First-principles data

| Formula | Space group | Functional | Remark | Bulk modulus B [GPa] |
|---|---|---|---|---|
| Hf4AlPC2 | P-6m2, hexagonal | PET-MAD-S 1.6 (machine-learned potential) | - | 151 |
| CoPdAgIn | Pmmm, orthorhombic | DFT (PBEsol) | doubtful: it relaxed to a cell whose proportions differ from the given one's by over 8% | 147 |
| NbMoGe2Si2 | Amm2, orthorhombic | SevenNet-l3i5 (machine-learned potential) | - | 178 |
| RbKTl2Ag4Te4 | C2/m | r2SCAN meta-GGA | - | 28 |
| Sr2SnPbSi | Pm, monoclinic | PET-MAD-S 1.6 (machine-learned potential) | - | 36 |
| BaSr2CaSe3S | Pm, monoclinic | PET-OMat-S (machine-learned potential) | - | 42 |
| V2In | I4/mmm, tetragonal | DFT (PBEsol) | - | 147 |
| CoBiS | Pmn21 | DFT (PBEsol) | - | 118 |